Simulation summary

[rev-vdW-DF2//r²SCAN+rVV10] amorphous SiO2 with 4.1 OH/nm², bis(cyclopentadienyl)dimethylhafnium adsorbed on a full inhibitor layer of trimethoxy(propyl)silane (bound by Si(nPr)(OMe)3 + H* → SiC5H13O2* + CH4O; 2.8 per nm²), less one molecule per cell,, 1.45 nm² surface unit cell (remark: not checked against measurements; one patch of a glass that a learned potential made; the slab has a lower form): molecular E_ads, negative for exothermic adsorption = -0.72 eV
[HSE06-D3(BJ)//r²SCAN+rVV10] OH/NH-covered β-Si3N4(0001), with 6.0 OH nm⁻² and 6.0 NH nm⁻², tetrakis(dimethylamido)molybdenum adsorbed, 1.50 nm² surface unit cell (remark: not checked against measurements; the slab has a lower form): molecular E_ads, negative for exothermic adsorption = -0.95 eV
[RPBE//r²SCAN+rVV10] clean W(110), 1,3-diisopropylimidazol-2-ylidene adsorbed, 1.13 nm² surface unit cell (remark: not checked against measurements): molecular E_ads, negative for exothermic adsorption = -1.19 eV